When SiGe (F-43m) with V on 6.25% of the Ge sites (1.5×10²¹ cm⁻³) (ordered alloy, periodic array of neutral dopants, at the undoped r2SCAN lattice, no spin-orbit coupling) is calculated with DFT (r2SCAN) (remark: not checked against measurements), the mean energy of the minority-spin V d level in the valence band (above the valence band edge) is -0.40 eV, the bottom of the minority-spin V d level in the valence band (above the valence band edge) is -0.85 eV, the top of the minority-spin V d level in the valence band (above the valence band edge) is -0.07 eV, the filling of the minority-spin V d level in the valence band is 87 % and the share on V of the minority-spin V d level in the valence band is 28 %.